Task: estimate the r2SCAN+rVV10 result for the reaction Ta-O + H2S → Ta-SH + H-O of one molecule with one Ta-O bond in Ta2O5 glass (prior to gas exposure, at one typical 2.02 Å bond between the Ta to be attacked (bound to 6 O) and the leaving O (bound to 2 Ta, bond angle 167°)) (remark: a learned potential made the glass).
Answer: QTAIM charge of the attacked Ta center 2.99 e and AIM charge on the departing oxygen atom -1.13 e

Q: What does RPBE at r2SCAN's lattice give for a substitutional C impurity at the Al site in wurtzite AlN (space group P6_3mc) (charge state +2, Cs symmetry)?
A: The average distance between the defect C atom and 3 neighboring N atoms is 1.420 angstrom.

Q: What does HSE give for a pair made of a substitutional B impurity at the Ga site and a substitutional Mg impurity at the Ga site in wurtzite GaN (charge 0, spin 1/2, about C1 symmetry, nucleus: Mg with 4 N at 2.03 to 2.13 Å, part of the defect, 3.81 Å from the atom with the most spin) (remark: the isotropic part lacks core polarization)?
A: The smallest-magnitude principal value of the ²⁵Mg hyperfine tensor is 0.07 MHz, the intermediate-magnitude principal value of the ²⁵Mg hyperfine tensor is 0.08 MHz and the principal value of A(²⁵Mg) with the greatest magnitude is -0.15 MHz.

Task: estimate the DD-r2SCAN result for Ge on Y's site next to a vacancy of O in cubic Y2O3 (space group Ia-3) (in its lowest form at each charge) (remark: not checked against measurements).
Answer: minimum eigenvalue of the elastic dipole tensor P(q = -1), electron chemical potential at the VBM (positive for a defect that expands the host) -2.9 eV, middle eigenvalue of the elastic dipole tensor, charge state -1, EF at the valence band maximum (positive for lattice expansion) -0.7 eV and largest principal elastic dipole component, q = -1, Fermi level referenced to and set at the VBM (positive sign for lattice dilation) 9.6 eV

Q: What does r2SCAN+rVV10//rev-vdW-DF2 give for C2H5 on I/Ir(111) at an I precoverage of 4.8 atoms/nm² (surface cell area 1.03 nm²) (remark: the same calculation in rev-vdW-DF2 missed its lab check on clean surfaces)?
A: The formation energy with CH4(g) and H2(g) as reference states is 1.28 eV and the adsorption energy difference from the bare surface (positive if weaker) is 0.51 eV.

Task: estimate the HSE06-D3(BJ)//r2SCAN+rVV10 result for the reaction Cu* + CF3COOH(g) → Cu(CF3COO)* + H* (on O) at a top Cu atom (originally bonded to 1 O) on bare Cu2O(111) surface (1.24 nm² surface cell) (remark: not checked against measurements).
Answer: reaction energy of ligand uptake -1.84 eV

Q: What does ωB97M(2) with measured sublimation enthalpies and rev-vdW-DF2's formation energy of the solid give for the reaction 4 TiF4(g) + 6 SiH2Cl2(g) → TiSi2(s) + 3 TiCl4(g) + 4 SiF4(g) + 6 H2(g) (remark: the same calculation in ωB97M-V missed its lab check)?
A: The heat of reaction at 298 K (ΔH) is -5.85 eV.

Q: What does ωB97X-D3(BJ) give for the reactant complex of the gas-phase abstraction Rh(MeCp)(chd) + O → Rh(cyclo[CH2CHCHCHCHCH])(MeCp) + OH (triplet; chd: 1,3-cyclohexadiene)?
A: The entropy relative to the separated reactants at 298 K and 1 bar is -109.4 J/(mol K), the Rh–O distance for the extra bond between the two reactants is 1.77 angstrom, the Rh-O MBO (additional reactant–reactant bond) is 1.36, the Hirshfeld fragment charge (first reactant) is 0.31 e and the net spin population on the first reactant fragment is 1.06.

Task: estimate the ωB97M-V//r2SCAN+rVV10 result for the reaction Cr* + ZrCl4(g) → [1 Zr in Cr's place, with 1 Cl adsorbed]* + CrCl3(g) at a top Cr atom (originally bonded to 5 O) on bare Cr2O3(01-12) surface (1.32 nm² surface cell) (remark: not checked against measurements).
Answer: conversion reaction energy -0.44 eV

Task: estimate the r2SCAN+rVV10 result for one N2 molecule in amorphous SiOₓ with x = 1.5 (modelled as Si44O66) (at one cell's bottleneck, in a ring of 8 Si and 6 O atoms, centred 2.07 Å from the nearest atom of the undisturbed glass, closest contact N to O 2.44 Å, at the transition state) (remark: the glass is a bond-switching model; the top is approximate, as no saddle converged).
Answer: harmonic vibrational frequency of the guest's highest mode with the glass atoms frozen 2460 cm⁻¹, harmonic vibrational frequency of the guest's 2nd highest mode with the glass atoms frozen 320 cm⁻¹, 3rd highest harmonic frequency of the guest (host atoms fixed) 260 cm⁻¹, 4th highest harmonic normal-mode frequency of the gas species with the glass network fixed 240 cm⁻¹ and 5th highest harmonic normal-mode frequency of the gas species with the glass network fixed 200 cm⁻¹

Q: What does HSE06-D3(BJ)//r2SCAN+rVV10 with a CCSD(T) cluster correction give for the etch step (*O)3SiF + HCl(g) + H2O(g) → (*O)2SiClF + *OH + H2O(g) (HCl breaking the Si-O back bond, with H2O as the proton's relay) on α-cristobalite SiO2(101) with 4.9 single silanols per nm² (1.63 nm² cell) (remark: r2SCAN+rVV10 missed its lab check on barriers; a higher saddle may lie on the way)?
A: The transition state energy ETS referenced to the free reactants is 0.91 eV and the energy barrier for the back reaction from the adsorbed product complex is 0.49 eV.

Q: What does rev-vdW-DF2 give for CH3CH2O adsorbed on Mo(110) precovered with 5.3 I per nm² (1.12 nm² cell) (remark: this method missed its lab check on clean surfaces; the layer rearranges into a higher form than its reference, and a lower one may exist)?
A: The formation energy taking CH4(g), H2O(g) and H2(g) as reference states is 0.46 eV and the adsorption energy difference from the bare surface (positive if weaker) is 0.62 eV.

Q: What does r²SCAN give for an O atom (bonded to 1 In and 2 Ga at 1.84 to 2.24 Å) in amorphous indium gallium oxide with an atomic In:Ga ratio of 1:5 (sample 8, generated by quenching, no defect introduced) (remark: such values missed their lab check; a learned potential made the glass)?
A: The ¹⁷O C_Q is 5.53 MHz and the η (EFG) is 0.15.

Task: estimate the r2SCAN+rVV10 result for the etch step *TaF2 + *F → TaF3(g) (the Ta is an adatom, and takes F from the terrace) on Ta(110) with 0.8 F per nm² on its terrace (1.23 nm² cell) (remark: not checked against measurements; a structure isn't fully relaxed).
Answer: overall barrier height with desorption, max(Ej − Ei) for state j after state i 4.73 eV

Q: What does optB88-vdW//rev-vdW-DF2 give for Ru(cymene)(chd) adsorbed on Ru(10-15) precovered with 5.9 CO per nm² (1.69 nm² cell, chd: 1,3-cyclohexadiene, cymene: p-cymene) (remark: the same calculation in rev-vdW-DF2 missed its lab check on clean surfaces; an adsorbate's ring lies on the surface, and has nearly left its metal)?
A: The adsorption energy, with more negative values meaning stronger binding is -4.25 eV and the adsorption energy difference from the bare surface (positive if weaker) is 1.25 eV.

Q: What does r2SCAN on r2SCAN+rVV10 geometries give for a B atom (in B2H5; bonded to 4 H and B) of the adsorbed product of the step B2H6 → H* + B2H5* (B2H6 dissociates at its B-H bond) on clean Al(111) (surface coverage 0.91 nm⁻²) (remark: the product may have lower forms)?
A: The Bader charge on B in the ground state is 1.82 e, the net Bader charge of the core-ionized boron atom, core-hole charge included is -0.21 e and the number of electrons gained by the adsorbate on core-hole formation from Bader analysis, which overestimates the charge transfer is 0.81.

Q: What does HSE give for a N vacancy defect in h-BN (space group P6_3/mmc) (μ_tot(q = +1) = 0 μB, μ_tot(q = 0) = 1 μB)?
A: The charge-state transition level (+1/0) referenced to the VBM is 3.36 eV and the charge-state transition level (+1/0) under the CBM is 2.19 eV.

Task: estimate the ωB97M-V/C-PCM//B3LYP-D4 result for the cleavage of the Si–O bond by HF in water for the SiF3-OSiH3 cluster model of SiO2 (no extra explicit H2O, [etchant] = 1 M, associative mechanism) (remark: this method missed its lab check; the change with temperature is unreliable).
Answer: common logarithm of the transition-state theory (TST) rate per bond per second in 1 molar etchant at 80 °C -3.7

Q: What does LAK on r2SCAN geometries give for a Zn atom (bonded to 5 O; to 4 O without the defect; 2.36 Å from the defect) at interstitial H (charge -1; as a hydroxyl; nearest metals Zn at 2.2 Å, Zn at 2.3 Å, Zn at 2.3 Å, Zn at 2.4 Å and Zn at 2.5 Å) in amorphous gallium zinc oxide with an atomic Ga:Zn ratio of 1:5 (remark: such values missed their lab check; a learned potential made the glass; it may ionize in a larger cell; metals trap two of the electrons, and in HSE06 such forms are almost never as stable as charge +1)?
A: The ⁶⁷Zn C_Q is 17.4 MHz.

Task: estimate the r²SCAN result for N trapped at a vacancy of C in CW (space group P-6m2) (N adjacent to 6 W and 2 C, including the cost of creating the C vacancy, relative to gas-phase N2 and pure carbon) (remark: not checked against measurements).
Answer: solution energy E_sol excluding zero-point energy -1.16 eV and ZPE-corrected solution energy -1.13 eV

Q: What does r2SCAN-D4/SMD//B3LYP-D4 give for the aqueous cleavage of the Ge-H bond of GeH2(SiH3)-H (a cluster model of SiGe) by water (helped by NH3) (3 further explicit waters, etchant at 1 mol/L, direct path with no adduct) (remark: this method missed its lab check; the change with temperature is unreliable; ωB97M-V's barriers for Ge and SiGe are far above those from measured etch rates)?
A: The common logarithm of the transition-state theory (TST) rate per bond per second in 1 molar etchant at 80 °C is -7.4.

Q: What does r2SCAN with HSE06 band edges give for a C interstitial defect in ordered AlSb0.125As0.875 (space group F-43m) (chemically ordered alloy, elemental reservoirs (Δμi = 0 for all species)) (remark: a lower state may be missing; not checked against measurements)?
A: The energy of defect formation with the Fermi level at the gap centre is 3.90 eV and the equilibrium charge state for a mid-gap Fermi level is 0.00 e.

Q: What does r²SCAN give for Au on Ga's site in zinc-blende GaAs (space group F-43m) (in its lowest form at each charge)?
A: The trace of the relaxation volume tensor for q = -1, EF at the VBM is 4.3 Å^3, the trace of the relaxation volume tensor for q = -1, EF at the CBM is -13.5 Å^3, the lowest (most negative or least positive) strain derivative of the formation energy among defect orientations, (001) biaxial tension, charge state -1, Fermi level at the valence band maximum is -87 meV/%, the largest (most positive) strain derivative of the formation energy among defect orientations, (001) biaxial tension, charge state -1, Fermi level at the valence band maximum is 10 meV/%, the lowest slope of formation energy vs. tensile strain among defect orientations, uniaxial stress along [110], charge -1, Fermi level at the valence band maximum is -43 meV/% and the maximum strain derivative of the defect formation energy over orientations, uniaxial tension along [110], charge state -1, Fermi level at the VBM is 5 meV/%.

Q: What does HSE06 ΔSCF on r2SCAN+rVV10 geometries give for a C atom (bonded to H and 3 F) of intact adsorbed CHF3 on amorphous HfO2 with a surface fluorine density of 6.7 nm⁻² (surface coverage 0.84 nm⁻²) (remark: its lab check passed, but had no case like this; one small patch, and a learned potential made the glass; the surface is metastable, as it has a lower form; less sure, as electrons probably drifted into a level that the hole pulls down)?
A: The BE(C 1s) relative to E_vac of the surface prior to adsorption (single-line experimental calibration) is 298.77 eV.